{"formula": "CaCdC2O6", "sg": "R-3", "xc": "vdW-DF-C09", "V/N [Å³ per atom]": 11.7}